Simulation summary

At the LAK on r2SCAN geometries level, heavily doped AlAs (F-43m) with 1.56% substitution of Al by C ([C] = 3.4×10²⁰ cm⁻³) (periodic array of neutral dopants, at the undoped r2SCAN lattice, no spin-orbit coupling) (remark: not checked against measurements) shows a theoretical average energy above Ev of the dopant-induced gap band in the minority-spin channel of 1.68 eV, a theoretical lower edge of the minority-spin impurity band in the gap relative to the VBM of 1.39 eV, a theoretical E_top − E_VBM of the minority-spin in-gap impurity band of 1.76 eV, an occupation of the minority-spin impurity band in the band gap of 3 %, a C character of the minority-spin in-gap impurity band of 23 % and a percentage of the dopant-induced minority-spin band in the gap residing on the atoms next to carbon of 40 %.